Calculations on Co substituting for Rh in ScRhTe (space group F-43m) (1 in 8) with HSE06 yield a calculated largest gap near E$_F$ of 1.100 eV and a calculated energy gap between occupied and unoccupied states of 1.100 eV.
With PET-OMAD-S (machine-learned potential), we obtain for aluminum incorporated on the indium sublattice in Ti$_4$AuInC$_2$ (space group P$\bar{6}$m2, No. 187) (1/4 substitution) an energy of substitution of 0.01 eV.
Calculations on germanium incorporated on the bismuth sublattice (site 3 of 4) in ScBi$_4$SbTe$_9$ (space group Cm, No. 8) (1/12 substitution) with LDA (remark: doubtful: it includes the strain energy of another functional's geometry) yield an energy of substitution of 0.56 eV.
With PBEsol, we obtain for a neutral Nb-on-Ru antisite in Nb3MoRu2 (space group P4/mmm) (24-atom cell, from the pure elements) a defect formation energy of -0.26 eV.
Calculations on bismuth incorporated on the strontium sublattice (6-fold site) in Sr$_3$SiO$_5$ (space group P4/ncc, No. 130) (1/12 substitution) with LDA (remark: doubtful: it includes the strain energy of another functional's geometry) yield an energy of substitution of 5.94 eV.
With PBEsol, we obtain for InGa$_4$Al(110) surface (space group C2/m, No. 12) (11.8 Å slab) a γ$_{surf}$ of 0.67 J/m².
Calculations on Ca$_2$Ir$_2$InSn$_3$(010) surface (space group Cm, No. 8) (8.7 Å slab) with HSE06 yield a mean density of states in a window of roughly ±0.2 eV centred on E$_F$ of 0.441 states/eV per atom.
Calculations on W substituting for Nb in ZrTaNb2 (space group P4/mmm) (5% W) with r2SCAN yield a mean density of states in a window of roughly ±0.4 eV centred on E$_F$ of 1.392 states/eV per atom.
With PBEsol, we obtain for niobium incorporated on the tungsten sublattice in hexagonal WC (space group P$\bar{6}$m2, No. 187) (1/18 substitution) a mean density of states in a window of roughly ±0.4 eV centred on E$_F$ of 0.208 states/eV per atom.
Calculations on CdZnS$_2$(110) surface (space group I$\bar{4}$2d, No. 122) (7.9 Å slab) with rMS-RPBEl yield a calculated smallest valence-to-conduction band gap at the same k-point of 2.368 eV.
With BEEF-vdW, we obtain for Pt2CuAl (space group P4/mmm) a mean density of states in a window of roughly ±0.4 eV centred on E$_F$ of 0.218 states/eV per atom.
Calculations on Sn$_5$GeSe$_6$(010) surface (space group C2/m, No. 12) (12.5 Å slab) with WC (remark: doubtful: it includes the strain energy of another functional's geometry) yield a γ$_{surf}$ of 0.47 J/m².
Calculations on a (110) film of LaYRuCu (about 7 Å thick, with Au for the outermost Cu) with rMS-RPBEl yield a mean density of states in a window of roughly ±0.2 eV centred on E$_F$ of 0.638 states/eV per atom.
With PBEsol, we obtain for bromine incorporated on the selenium sublattice (site 2 of 4) in FeSb$_2$Se$_4$ (space group P$\bar{1}$, No. 2) (1/16 substitution) (remark: not the ground state; doubtful: the cells may differ in a second way, such as a distortion that only some of them made, so their differences needn't come from the stated change) a mean density of states in a window of roughly ±0.4 eV centred on E$_F$ of 0.361 states/eV per atom, a spin polarization near the Fermi level of -62.77 %, a net spin magnetic moment per cell of 14.97 μB and a largest local spin magnetic moment μ$_{spin}$ of 3.122 μB.
With PBEsol, we obtain for YPd$_3$Au$_4$(100) surface (space group Immm, No. 71) (4.0 Å slab) a γ$_{surf}$ of 1.48 J/m².
Calculations on ScZr$_5$Rh$_6$(010) surface (space group Cmmm, No. 65) (6.9 Å slab) with HSE06 yield a calculated energy gap of 0.00 eV.
Calculations on Hf$_2$CoN$_2$(001) surface (space group I4/mmm, No. 139) (11.6 Å slab) with rMS-RPBEl (remark: doubtful: the cells may be in different spin or electronic states, so their differences needn't come from the stated change) yield a WF of 2.36 eV.
With PET-MAD-S 1.6 (machine-learned potential), we obtain for a neutral P interstitial in Sc8P3Te3S (space group R-3m) (30-atom cell, from the pure elements) a defect formation energy of -3.70 eV.
With SCAN, we obtain for Cd$_2$HgS$_3$(11$\bar{2}$0) surface (space group P3m1, No. 156) (4.1 Å slab) a calculated energy gap of 2.03 eV.
Calculations on Li$_8$Te$_3$S (space group Pm$\bar{3}$m, No. 221) with PBEsol yield a directional harmonic mean hole mass ⟨1/m$_h$*⟩⁻¹ of 0.485 m_e, a shear modulus (VRH average) of 21.61 GPa, an isotropic Young's modulus in the Voigt–Reuss–Hill (VRH) scheme of 52.28 GPa, a frequency of the highest optical mode at Γ in the computed cell of 434.7 cm⁻¹, a mixing enthalpy with respect to Fm$\bar{3}$m Li$_2$S and Fm$\bar{3}$m Li$_2$Te of 27.15 meV/atom and a VRH Poisson's ratio of 0.210.
With HSE06, we obtain for HfGeSi$_2$O$_8$(100) surface (space group Cmm2, No. 35) (9.2 Å slab) a calculated smallest valence-to-conduction band gap at the same k-point of 2.943 eV.
With r2SCAN+D3(BJ), we obtain for nitrogen incorporated on the sulfur sublattice in TiPtSTe$_3$ (space group P3m1, No. 156) (1/4 substitution) a unit cell dimension a of 3.821 angstrom, a c-axis length of 11.53 angstrom, an average distance from the dopant site to its 3 nearest neighbors of 1.959 angstrom and a relative variation of the volume per atom of -2.538 %.
Calculations on vanadium incorporated on the tantalum sublattice in a sheet of Hf$_2$TaS$_3$Se$_3$ (x_V = 25%) with vdW-DF-C09 (remark: doubtful) yield a WF of 5.22 eV.
With HISS, we obtain for Zn substituting for In in a sheet of InGaTe2 (1 in 9) (remark: doubtful) a net spin magnetic moment per cell of 1 μB.